Calculated properties

PET-OMat-S+D3(BJ) (machine-learned potential) run on Zr2TiSe6 (P-3m1), neutral H_i, 36-atom cell, from the pure elements finished: defect formation energy = 1.84 eV
r2SCAN+rVV10 run on Ni8Cu (I4/mmm), neutral V_Ni (next to 1 Cu and 11 Ni), 27-atom cell, Ni-rich (remark: doubtful: it includes the strain energy of another functional's geometry) finished: defect formation energy = 1.65 eV
r2SCAN run on Ti5InGa2 (I4/mcm), neutral In_Ti (14-fold site), 32-atom cell, from the pure elements finished: defect formation energy = 0.48 eV
HSE06+D3(BJ) run on AsSeCl (C2/m), neutral As_Se, 36-atom cell, from the pure elements (remark: doubtful: it includes the strain energy of another functional's geometry) finished: defect formation energy = 1.35 eV